Computed values

Calculations on H2 adsorbed on Rh(111) already carrying 3.0 CH2CHCH2 adsorbates per square nanometre (1.01 nm² cell) with rev-vdW-DF2 (remark: an adsorbed state may be short-lived; it may split as it lands) yield a net Bader charge of the adsorbate of 0.01 e, an adsorption-induced work function change of -0.07 eV and a wavenumber of the stiffest harmonic adsorbate mode of 2269 cm-1.
With rev-vdW-DF2, we obtain for C2_ads on molybdenum (321) a net Bader charge of the adsorbate of -1.53 e, a ΔWF on adsorption, 1.11 nm² per adsorbate of 0.14 eV and a wavenumber of the stiffest harmonic adsorbate mode of 1252 cm-1.
With rev-vdW-DF2, we obtain for W(OH)_ads on tungsten (110) a net Bader charge of the adsorbate of -0.05 e, a ΔWF on adsorption, 1.14 nm² per adsorbate of -0.16 eV and a wavenumber of the stiffest harmonic adsorbate mode of 3707 cm-1.
With r2SCAN+rVV10, we obtain for (benzene)(1,3-cyclohexadiene)ruthenium adsorbed on Ru(0001), with a quarter layer of O in hcp hollows (2×2) (coverage 0.99 per nm², intact) a net Bader charge of the adsorbate of 0.14 e and a work function change upon adsorption of -1.37 eV.
Calculations on GaBr3 adsorbate on the (101) surface of α-cristobalite SiO2 with a single silanol coverage of 4.9 per nm² (coverage 0.61 per nm², intact) with r2SCAN+rVV10 yield a net Bader charge of the adsorbate of -0.03 e and an adsorbate-induced shift of the vacuum level of 0.43 eV.
Calculations on tricarbonyl(2,3-dimethylbutadiene)ruthenium adsorbed on Si(100)-(2×1), with one OH and one H on each dimer, and every OH on the same side of the row (coverage 0.85 per nm², intact) with r2SCAN+rVV10 yield a net Bader charge of the adsorbate of -0.01 e and an adsorbate-induced shift of the vacuum level of -0.05 eV.
With rev-vdW-DF2, we obtain for NH3 adsorbed on the (111) face of iridium after preadsorption of 1.2 C5H4CH3 groups per nm² (1.61 nm² cell) a net Bader charge of the adsorbate of 0.20 e, an adsorption-induced work function change of -0.44 eV and a wavenumber of the stiffest harmonic adsorbate mode of 3428 cm-1.
With r2SCAN+rVV10, we obtain for phenol adsorbed on bare TiN(100) (coverage 0.86 per nm², intact) a net Bader charge of the adsorbate of -0.08 e and a work function change upon adsorption of -0.15 eV.